cubic antiperovskite Sr<sub>3</sub>NBi | PBEsol | polycrystalline longitudinal elastic wave velocity v<sub>l</sub>: 4.171 km s⁻¹ | shear sound speed (polycrystalline): 2.621 km s⁻¹ | Debye temperature from elastic constants: 283.6 K
orthorhombic RbC<sub>2</sub>N<sub>2</sub>I<sub>3</sub> (Pmmn, #59), Se dopant on an I site (1-fold site), sublattice concentration 1/12 | r²SCAN | cell parameter a: 6.945 Å | length of lattice vector b: 16.07 Å | c-axis lattice parameter: 4.457 Å | d<sub>avg</sub> (doped site to nearest atom): 1.814 Å | volume change per atom: -0.610 %
rhombohedral Cd<sub>3</sub>HgS<sub>2</sub>Se<sub>2</sub>(11-20) slab (R3m, #160), d<sub>slab</sub> = 8.4 Å | PBEsol | specific surface energy: 0.3 J m⁻²
Co3Ga2 (P4/mmm), (110) surface, 7.9 Å film | HSE03 (remark: doubtful: the cells may be in different spin or electronic states, so their differences needn't come from the stated change) | net magnetic moment μ: 1.0 μ_B/atom